{"formula": "Si dangling bond backed by N_2O, with added Br, in the interface region of Si4O5N2 on a Si(001) substrate", "case": "z = 1.9 Å into amorphous Si4O5N2, with z = 0 at interface 1", "xc": "HISS", "remark": "one site in one model; the site was built around H, so may be tight; a lower structure may be missing; not checked against measurements", "passivation reaction energy (negative if exothermic) exchanging atoms with Br2 molecules (Fermi level at mid-gap of Si) [eV]": -1.96, "passivation reaction energy (negative if exothermic) from HBr, releasing 1/2 H2 (Fermi level at mid-gap of Si) [eV]": -1.40}